Calculated properties

We ran r2SCAN on HSE06 geometries on interstitial Mo in diamond cubic Si in Fd-3m (charge +1, spin 1/2, about C3v symmetry, nucleus: Si with 4 Si at 2.35 to 2.36 Å, 4.5 Å from the atom with the most spin, mean of 6 alike) (remark: sensitive to the k-mesh) and found that its N↑ − N↓ in the atom's Voronoi cell is 0.002 electrons.